Calculated properties

We ran r2SCAN+rVV10 on C13H14O3S in P-1 and found that its electron m* (∥ a) is 2.6 mₑ. We ran r2SCAN+rVV10 on C16H17ClN4OS in P-1, #2 and found that its effective mass mn* for electrons 12° away from [110] is 6.6 mₑ and its effective mass mn* for electrons 23° away from [1−10] is 6.8 mₑ.